DFT results

Compound	Space group	Case	Theory	Lowest zone-center optical phonon frequency (negative if imaginary) [cm⁻¹]
Pb3ZrHf2O9	Amm2	-	SevenNet-l3i5 (machine-learned potential)	-58.88
Sn2RbNaI6	P4/mmm, No. 123	-	PET-OMat-S (machine-learned potential)	-75.64
Ga2PN	P-4m2, No. 115	at 2 GPa	PBE	126.3
α-quartz BeF2	P3121	-	MACE-MPA-0+D3(BJ) (machine-learned potential)	90.67
PbZnPdRu	P4mm, No. 99	-	PBEsol	86.79
WSeTe	-	2D sheet, uniaxially strained by +2.25% along a shortest lattice vector, transverse dimensions unchanged	CHGNet 0.3.0 (machine-learned potential)	92.72
HfSTe	-	sheet, +2% biaxial strain in its plane	PBE	83.33
MnKCsF4	I4mm, No. 107	-	CHGNet 0.3.0+D3(BJ) (machine-learned potential)	53.16